Q: What does r2SCAN on rescaled PBEsol geometries give for a freestanding (0001) thin film (t = 0.79 nm) of Co (space group P6₃/mmc) (4 atomic layers, with 9.6 Cl atoms/nm² adsorbed in an ordered layer on the top face) (remark: a lower magnetic state may have been missed)?
A: The highest atom-resolved magnetic moment is 1.89 μ_B, the min. on-site moment μ_min (negative if antiparallel to μ_max) is 0.05 μ_B and the net magnetic moment per 9-atom cell (sum of atomic moments) is 14.88 μ_B.